{"compound": "Ti3Ir2CoInGaAl", "space_group": "Pm", "method": "MACE-MPA-0 (machine-learned potential)", "ΔE_f [eV/atom]": -0.64}
{"compound": "SnPb5O8", "space_group": "P-1", "method": "r2SCAN+rVV10", "ΔE_f [eV/atom]": -1.37}
{"compound": "BaAuSn", "space_group": "Imm2", "method": "MS0", "remark": "doubtful: it includes the strain energy of another functional's geometry", "ΔE_f [eV/atom]": -0.83}
{"compound": "Zr2Ni2Sb", "space_group": "P4/mbm", "method": "HSE06", "remark": "doubtful: it includes the strain energy of another functional's geometry", "ΔE_f [eV/atom]": -0.65}
{"compound": "Ca2Ga3Al", "space_group": "Cm", "method": "PBEsol", "ΔE_f [eV/atom]": -0.49}
{"compound": "Ga3BP4", "space_group": "Amm2", "method": "r2SCAN-L", "ΔE_f [eV/atom]": -0.24}
{"compound": "SiGeO4", "space_group": "Cmmm", "method": "PBEsol", "ΔE_f [eV/atom]": -2.28}
{"compound": "TiNbSb", "space_group": "I4mm", "method": "HSE06", "remark": "doubtful: it includes the strain energy of another functional's geometry", "ΔE_f [eV/atom]": -0.43}
{"compound": "Ca3Hf2TiIr3Ga3", "space_group": "Imm2", "method": "TM", "remark": "doubtful: it includes the strain energy of another functional's geometry", "ΔE_f [eV/atom]": -0.42}
{"compound": "Sn2PtSe2S4", "space_group": "Cm", "method": "rev-vdW-DF2", "ΔE_f [eV/atom]": -0.46}
{"compound": "Sr2IrBiO6", "space_group": "P-1", "method": "PBEsol", "remark": "not the ground state", "ΔE_f [eV/atom]": -1.79}
{"compound": "TaCrFe2Ir12", "space_group": "Pmm2", "method": "r²SCAN", "remark": "not the ground state", "ΔE_f [eV/atom]": -0.27}
{"compound": "Mg3Y2Sc", "space_group": "P4/mmm", "method": "r²SCAN", "ΔE_f [eV/atom]": -0.10}
{"compound": "Ti6SiC2", "space_group": "P-6", "method": "r²SCAN", "ΔE_f [eV/atom]": -0.58}
{"compound": "FeGa", "space_group": "R-3m", "method": "MACE-MPA-0 (machine-learned potential)", "ΔE_f [eV/atom]": -0.17}
{"compound": "ScGa2AlO6", "space_group": "C2/c", "method": "r²SCAN", "ΔE_f [eV/atom]": -2.80}